Calculated properties

r²SCAN on HSE06 geometries gives a nearest-neighbor V<sub>N</sub>–Si<sub>B</sub> pair in zinc-blende BN (charge 0, spin 1, about C3v symmetry, nucleus: B with 4 N at 1.55 to 1.57 Å, 4.22 Å from the atom with the most spin, mean of 6 alike) (remark: in a test radical the isotropic part was over 25% off the all-electron value) an isotropic component of the boron-11 hyperfine interaction of 6.77 MHz and an axial part b of the boron-11 hyperfine tensor (where A∥ = a + 2b) of 1.06 MHz.